Calculations on a t-HfO2 (112) slab in vacuum (P42/nmc, 8 cation layers) (Miller indices referred to a 3.6 × 3.6 × 5.2 Å cell, NH substituted for O, 1 per 36 Å² surface cell on each side) with r2SCAN on r2SCAN+rVV10 geometries (remark: not checked against measurements; the bare film is only metastable; it may have no barrier to the lower form; only metastable) yield a total-energy change per substitution of NH for O on the bare film, with uptake of NH3 and release of H2O (negative when energetically favoured) of 0.747 eV.
Calculations on an O atom (bonded to 3 In; to 4 In without the defect; 3.39 Å from the defect) at interstitial H (charge +1; as a hydroxyl; nearest metals Ga at 2.3 Å, In at 2.5 Å, Ga at 2.8 Å, In at 2.9 Å and Zn at 3.0 Å) in In-Ga-Zn oxide (amorphous, 5:1:3 metal atomic ratio) with r²SCAN (remark: not checked against measurements; a learned potential made the glass; includes a lasting rearrangement of the glass; without the cell's charged background, about 0.2 eV higher per unit of positive charge; with the core hole its sign may differ) yield an initial-state O 1s core-level binding energy shift relative to the O average in the defect-free film of -0.39 eV and an initial-state ΔBE(O 1s) vs. the same atom without the defect of -0.70 eV.
Calculations on the aqueous equilibrium [Cd(C2O4)(H2O)4] ⇌ [Cd(C2O4)(OH)(H2O)3]⁻ + H⁺ (ligand, in any protonation state: oxalate) with r2SCAN-D4/SMD//B3LYP-D4 with 12 explicit outer waters (remark: the same calculation in ωB97M-V/SMD missed its lab check; the method's mean absolute error on like measurements is 2.6 log units) yield a negative base-10 logarithm of the acid dissociation constant at 25 °C of 8.9.
With r2SCAN with semicore states, we obtain for an O atom (bonded to 1 Ga and 3 Zn at 1.91 to 2.06 Å) in amorphous Ga-Zn oxide (Ga:Zn = 1:2) (defect-free, quenched sample 6) (remark: such values missed their lab check; a learned potential made the glass; the sign means little, as η is near 1) a ¹⁷O quadrupolar coupling constant C_Q of 1.62 MHz.
Calculations on perovskite SrZrO3 with 1 Ta for Zr and 1 N for O in 8 formula units (lowest arrangement found, stress-free, space group P1, pseudocubic axes a ≤ b ≤ c) with GGA-PBEsol (remark: the same calculation in r2SCAN+rVV10 missed its lab check; the cell is polar, so this may be a frozen ferroelectric's response) yield a soft phonon frequency for polarization along a of 200 cm⁻¹, a soft-mode frequency along the b axis of 191 cm⁻¹, a soft-mode wavenumber along c of 214 cm⁻¹, a fraction of the a-axis ionic permittivity due to the soft mode of 0.21, a Δε_soft/ε_ion along b of 0.14 and a soft-mode fraction of the ionic dielectric constant along c of 0.09.
Calculations on aluminum replacing silicon neighboring tin replacing silicon (AlSi–SnSi) in alpha-quartz SiO2 (charge +1, spin 1, about C1 symmetry, nucleus: Si with 4 O at 1.59 to 1.68 Å, 4.39 Å from the atom with the most spin) with DD-PBE0 on HSE06 geometries (remark: HSE06, which gave the structure, may spread the hole too far; the isotropic part lacks core polarization) yield a ²⁹Si isotropic hyperfine coupling constant of 15.1 MHz and an axial component b of the ²⁹Si hyperfine tensor (A∥ = a + 2b) of -0.43 MHz.
Calculations on iridium replacing zirconium (IrZr) in monoclinic ZrO2 in No. 14 (charge +1, spin 1, about C1 symmetry, nucleus: O with 1 Ir at 1.85 Å and 2 Zr at 2.18 to 2.27 Å, 1.85 Å from the atom with the most spin) with DD-PBE0 on HSE06 geometries (remark: the ground state is unsure) yield an isotropic hyperfine interaction with the oxygen-17 nucleus of -11.5 MHz, a ¹⁷O anisotropic HFCC A_aniso (A∥ = A_iso + 2A_aniso) of 13.0 MHz, a ¹⁷O CQ of -4.29 MHz and a site spin magnetisation (Voronoi-cell integration) of 0.305 electrons.
Calculations on a surface O atom (bonded to 3 Cu, and to Si of the adsorbate; 0.1 Å above the adsorbate-free surface's top heavy atom) beside reacted SiCl4 (split into Cl3Si (on Cu and O) and Cl (on Cu)) on clean (111)-oriented Cu2O surface (adsorption density 0.81 nm⁻²) with r2SCAN on r2SCAN+rVV10 geometries (remark: another termination may be more stable; the surface is metastable, as it has a lower form; includes a rearrangement of the slab; other products may be lower) yield a Bader charge on O in the ground state of -1.44 e and a q_Bader(O) with the core hole (hole charge included) of -0.90 e.
Calculations on silicon replacing lanthanum neighboring hydrogen in an interstitial position (Si_{La}–H_{i}) in hexagonal La2O3 in No. 164 (charge state -2, C1 symmetry) with HSE06 at r2SCAN's lattice (remark: the structure may be metastable in r2SCAN) yield an interatomic distance d_H–La from the defect H, averaged over 2 adjacent La atoms of 2.483 Å and an interatomic distance d_Si–O from the defect Si, averaged over 2 adjacent O atoms of 1.715 Å.
With ωB97X-D3(BJ), we obtain for the gas-phase reaction Sn(CH3)2I2 + HI → Sn(CH3)I3 + CH4 a S(TS) − S(separated reactants) at 298 K and 1 bar on the singlet spin surface of -150.2 J/(mol K) and a ΔZPVE from the separated reactants to the singlet TS of 0.9 kJ mol⁻¹.
With RPBE ΔSCF on r2SCAN+rVV10 geometries, we obtain for an N atom (bonded to 3 C and Al) of intact adsorbed AlH3(NEtMe2) on bare Cu(111) surface (adsorption density 1.14 nm⁻²) (remark: its lab check passed, but had no case like this; at best metastable, as a reacted form is lower; the hole is probably overscreened in this small cell) a N 1s core-level binding energy relative to EF (calibrated against one experimental peak) of 401.30 eV.
With HSE06 (partly with r2SCAN force constants) + T-matrix and Boltzmann transport, we obtain for strontium replacing zinc (SrZn) in ZnO (BTE-RTA at 300 K, neutral defect density of 1e20 cm^-3) (remark: the same calculation in r2SCAN missed its lab check) a vibrational frequency below which modes carry 50% of the phonon heat flux of 2.1 THz and a cutoff phonon mean free path for 50% accumulation of κ_lat of 85 nm.
Calculations on the reaction Rh(EtCp)(cod)* → Rh(cod)* + (EtCp)* on Rh(100) (cod: 1,5-cyclooctadiene) with harmonic transition-state theory on r2SCAN+rVV10//rev-vdW-DF2 (remark: the same calculation in rev-vdW-DF2 missed its lab check on barriers; only an estimate, as no saddle converged) yield a log10 of the reverse rate coefficient in s⁻¹ per surface site at 300 °C, for unit coverages of the reacting species of -14.0 and a log10 γ at 300 °C, γ = reaction probability per gas-surface collision of 0.0.
With collision-limit rate theory on r2SCAN-D4//ωB97X-D3(BJ), we obtain for the ligand exchange Ta(N(CH3)2)5 + Al(CH3)3 → Ta(N(CH3)2)4(CH3) + Al(N(CH3)2)(CH3)2 in the gas phase (remark: not checked against measurements; no saddle was found, and the real rate may be far lower) a log10 of an upper limit on the rate constant (cm³ molecule⁻¹ s⁻¹) at 100 °C in the high-pressure limit of -9.6, a log10 of an upper limit on the rate constant (cm³ molecule⁻¹ s⁻¹) at 200 °C in the high-pressure limit of -9.5, a log10 of an upper limit on the rate constant (cm³ molecule⁻¹ s⁻¹) at 300 °C in the high-pressure limit of -9.5 and a log10 of an upper limit on the rate constant (cm³ molecule⁻¹ s⁻¹) at 400 °C in the high-pressure limit of -9.4.
Calculations on gaseous Ir(hfac)(cod) (name: (1,5-cyclooctadiene)(hexafluoroacetylacetonato)iridium) with G0W0@ωB97X-D3(BJ)//ωB97X-D3(BJ) (remark: not checked against measurements) yield a vertical ionization energy from occupied level 37 (counted from the HOMO, degenerate levels as one) of 22.4 eV, a vertical ionization energy from occupied level 38 (counted from the HOMO, degenerate levels as one) of 23.8 eV, a vertical ionization energy from occupied level 39 (counted from the HOMO, degenerate levels as one) of 24.5 eV, a vertical ionization energy from occupied level 40 (counted from the HOMO, degenerate levels as one) of 24.6 eV, a vertical ionization energy from occupied level 41 (counted from the HOMO, degenerate levels as one) of 25.6 eV and a vertical ionization energy from occupied level 42 (counted from the HOMO, degenerate levels as one) of 26.1 eV.
With DD-r2SCAN, we obtain for beryllium replacing aluminum (BeAl) in α-Al2O3 (N↑ − N↓ equivalent to 2 μB at q = +1 and 1 μB at q = 0) (remark: such values missed their lab check) a PL FWHM (0 K, electron capture, initial charge +1) of 0.79 eV.